First-principles data

- NaZnSiO3(OH) (#19): DFT-r2SCAN Zn quadrupolar coupling constant CQ (absolute value) 9.06 MHz, highest Zn NQR frequency 2.65 MHz, principal EFG component Vzz at the H site 2.40 ×10²¹ V/m², EFG asymmetry parameter η at the H site 0.07, H quadrupolar coupling constant CQ (absolute value) 0.166 MHz, highest H NQR frequency 0.127 MHz
- La8Ir3AsTe4 (R-3m): r2SCAN+rVV10 Te 5p electron count per atom (filled states) 4.5, Te 5p-band center vs. EF (occupied states) -3.15 eV
- MgZr2Rh (#99): DFT-r2SCAN NN Zr–Rh separation 2.75 angstrom, NN Mg–Rh separation 2.79 angstrom, shortest Zr–Zr distance 3.12 angstrom
- ZrSiAs2 (#6): DFT-r2SCAN mean atomic volume 19 Å³ per atom
- layered perovskite RbLaTa2O7: DFT-r2SCAN average atomic basin volume of rubidium from Bader analysis 27.9 Å3, average atomic basin volume of lanthanum from Bader analysis 17.2 Å3, average atomic basin volume of tantalum from Bader analysis 9.4 Å3, average atomic basin volume of oxygen from Bader analysis 15.0 Å3
- Mg3P2 (#137): DFT-r2SCAN effective mass of electrons 0.35 m₀
- SrLa4Si3O13 (#173): r2SCAN shifted to the HSE06 gap refractive index in the long-wavelength limit 1.81, ion-clamped dielectric constant 3.29, n(589 nm) 1.84, long-wavelength Δn 0.014, double refraction for 589 nm light 0.015, νd 55 [observed: SrLa4Si3O13 (P63/m): refractive index 1.792 (single crystal, in the basal plane, Nd-doped laser crystal)]
- K3CoO3 (#176): r2SCAN+U energy above the ground-state hull 13 meV atom⁻¹, ρ 2.66 g/cm3
- Ca5TiSn4(BO3)10 (#2): DFT-r2SCAN me* (DOS) 12 m₀, electron effective density of states (Nc) at 300 K 1.1e+21 per cm³, energy difference between the first and second conduction bands 0.00 eV, mh* 7.2 m₀, effective hole mass for density of states calculations 9.6 m₀, effective valence band density of states (300 K) 7.5e+20 per cm³
- YSbS3 (#11): r2SCAN+rVV10 computed smallest same-k valence-to-conduction gap with SOC 1.07 eV
- CrVO4 (#12): r2SCAN+U Cr 3d electron count per atom (filled states) 4.0, VBM-referenced center of mass of the occupied Cr 3d partial DOS -2.69 eV, V 3d electron count per atom (filled states) 2.9, VBM-referenced center of mass of the occupied V 3d partial DOS -4.65 eV, O 2p electron count per atom (filled states) 4.8, VBM-referenced center of mass of the occupied O 2p partial DOS -3.93 eV
- Ag2MgGeTe4 (#121): r2SCAN+rVV10 shear modulus μ 13.1 GPa, Young's modulus 35.8 GPa, Poisson's ratio 0.37, ρ 5.43 g/cm3, modulus of hydrostatic compression 44.9 GPa, universal anisotropic index 0.83
- hexagonal Gd2O2S (P-3m1): DFT-r2SCAN stiffness matrix element C11 203 GPa, stiffness matrix element C12 88.4 GPa, stiffness matrix element C13 77.3 GPa, stiffness matrix element C33 197 GPa, stiffness matrix element C44 77.1 GPa, stiffness matrix element C14 2.7 GPa
- CaNiAl2 (#63): DFT-r2SCAN absorptive part of the interband relative permittivity at 3 eV 12, absorptive part of the interband relative permittivity at 5 eV 5.3
- C14H15N5S2 (#2): r2SCAN+rVV10 shifted to the HSE06 gap lowest photon energy with direct absorption coefficient α_dir ≥ 1 μm⁻¹ 3.00 eV, computed absorption onset relative to the band gap 0.04 eV, lowest photon energy with direct absorption coefficient α_dir ≥ 10 μm⁻¹ 3.04 eV, direct absorption coefficient at 589 nm 0.00 per μm, η_max of an ideal 0.5 μm thick solar cell (direct transitions only) 4.0 %
- MgMnHfSe4 (#74): DFT-r2SCAN principal EFG component Vzz at the Mg site 0.63 ×10²¹ V/m², EFG asymmetry parameter η at the Mg site 0.88, Mg quadrupolar coupling constant CQ (absolute value) 3.02 MHz, highest Mg NQR frequency 0.814 MHz, principal EFG component Vzz at the Mn site 3.09 ×10²¹ V/m², EFG asymmetry parameter η at the Mn site 0.07
- MnInSnCl5 (#15): r2SCAN+U+rVV10 total magnetic moment per atom 0.0 Bohr magnetons per atom
- Y6FeAs2 (Pmc21): DFT-r2SCAN ρ 5.41 g/cm3
- Pd4Pt5In4 (I4/m): DFT-r2SCAN mean atomic volume 17 Å³ per atom
- C5H4CoNO3P (#14): r2SCAN+rVV10 total magnetic moment per atom 0.1 Bohr magnetons per atom
- ordered MgGa0.8Al0.2 (#123): DFT-r2SCAN CIELAB lightness L* 89, CIELAB red-green coordinate a* 2, b* value -6, CIELAB chroma 6
- Zr8C4O3 (C2/m): DFT-r2SCAN bulk modulus 201 GPa
- Co3Ta2S8 (#55): DFT-r2SCAN d(log moment)/d(log volume) 0.62, modulus of hydrostatic compression 31.6 GPa
- Ba2Sr6Mg (#71): DFT-r2SCAN ρ 2.71 g/cm3